According to r²SCAN with HSE06 band edges, a Sr-for-Zr substitution (Sr_Zr) in zirconium(IV) oxide (ZrO2) [#29] (μi = μi(pure element) for every species) (remark: not checked against measurements) has a formation energy with Fermi level in mid gap of 4.15 eV and a most stable charge with Fermi level in mid gap of -2 e.
At the HSE06 level, the C interstitial (C_i) in tetragonal barium metatitanate [#99] (μi = μi(pure element) for every species) (remark: the perfect host is probably unstable at 0 K; a lower state may be missing; not checked against measurements) shows a formation energy with Fermi level in mid gap of 0.73 eV, a most stable charge with Fermi level in mid gap of 4 e, a formation energy with Fermi level at valence band top (charge +4) of -6.00 eV and a formation energy with Fermi level at valence band top (charge +2) of -0.19 eV.
At the r²SCAN with HSE06 band edges level, an Au-for-C substitution (Au_C) in 4H-carborundum [#186] (substitution at the 2b Wyckoff site, 4-fold coordinated by silicon, mean distance 1.88 Å, chemical potentials set to those of the pure elements) (remark: not converged with the cell's size; not checked against measurements) shows a formation energy with Fermi level in mid gap of 6.63 eV and a most stable charge with Fermi level in mid gap of 2 e.
According to HSE06, a Co-for-B substitution (Co_B) in boron nitride (BN) [#216] (μi = μi(pure element) for every species) (remark: a hybrid suits this metal reservoir poorly; not checked against measurements) has a formation energy with Fermi level in mid gap of 5.91 eV, a most stable charge with Fermi level in mid gap of -1 e, a formation energy with Fermi level at valence band top (charge +2) of 5.65 eV, a formation energy with Fermi level at valence band top (charge +1) of 5.66 eV, a formation energy with Fermi level at valence band top (charge 0) of 6.66 eV and a formation energy with Fermi level at valence band top (charge -1) of 8.80 eV.
At the rev-vdW-DF2 with HSE06 band edges level, an Au-for-Zr substitution (Au_Zr) in hafnium zirconate (HfZrO4) [#2] (atomically ordered alloy, each species in equilibrium with its pure elemental phase) (remark: not checked against measurements) shows a formation energy with Fermi level in mid gap of 11.05 eV and a most stable charge with Fermi level in mid gap of -1 e.